First-principles data

## HP-bismuth oxide, -0.8% (10$\bar{1}$0) biaxial strain
r2SCAN results
remark: without LO-TO splitting
highest phonon wavenumber at q = 0 (without LO–TO splitting): 566 1/cm